Computed values

| formula | space group | system | theory | result |
|---|---|---|---|---|
| In3PAs2 | P3m1 | - | PBEsol | lattice parameter a 4.256 Å; cell parameter along the c axis 10.43 Å; ρ 5.328 g cm⁻³; mean nearest-neighbour (NN) spacing 2.591 Å |
| Ni2GaAl2 | P3m1 | +3% shear strain between [11-20] and [0001] | rSCAN | density of electronic states g(E) within roughly 0.2 eV on either side of the Fermi level 0.248 states/eV per atom |
| InNaO | P4/mmm | +0.75% biaxial strain in the (001) plane | PBE | lattice parameter a 3.442 Å; cell parameter along the c axis 4.506 Å; ρ 4.784 g cm⁻³; mean nearest-neighbour (NN) spacing 2.313 Å; shortest center-to-vertex distance in the O coordination polyhedron 2.253 Å; maximum first-shell O–neighbour separation r_max 2.434 Å |
| Pb2SnTiO6 | P4/mmm | - | LDA | directionally averaged hole effective mass (harmonic mean) 0.469 m0 |